Simulation summary

With DFT (PBEsol), we obtain for tetragonal Y5Bi4Te (#87) a volume of 29.9 A^3/atom. With HSE06 hybrid DFT, we obtain for monoclinic ordered CdSe0.875Te0.125 (#6) a computed largest E_g near the Fermi energy of 1.452 eV and a computed E_LUMO − E_HOMO of 1.452 eV. With r2SCAN+rVV10, we obtain for a neutral O monovacancy in orthorhombic Lu5Sn3O (#69) (supercell size: 36 atoms, reference: pure elements) a defect formation enthalpy ΔH_f of 6.77 eV. Calculations on LaYBi2 (R-3m) with HSE06 hybrid DFT yield an electronic DOS in a window of about ±0.2 eV centered on the Fermi energy of 0.096 states/eV per atom. Calculations on a (10-10) surface slab of Li3LaAs2 (ca. 11 Å thick, outermost lithium exchanged for silver) with MS-PBEl yield a computed smallest valence-to-conduction band gap at the same k-point of 0.473 eV. Calculations on tetragonal FrInO2 (#122) with HSE06 hybrid DFT yield an a-axis length of 6.345 Å, a lattice parameter c of 8.740 Å, a mass density of 6.981 g/cm3, an average nearest-neighbour interatomic distance of 2.322 Å and a shortest interatomic distance of 2.056 Å. With r2SCAN meta-GGA, we obtain for tetragonal In2Ga3AlAs6 (#115) an a-axis length of 4.105 Å and a lattice parameter c of 17.52 Å. Calculations on rhombohedral bismuth triselenide with SCAN0 yield a computed largest E_g near the Fermi energy of 1.635 eV and a computed E_LUMO − E_HOMO of 1.635 eV. When Bi2Se3 (R-3m) is measured, the band gap is 0.27 eV (tetradymite, 298 K).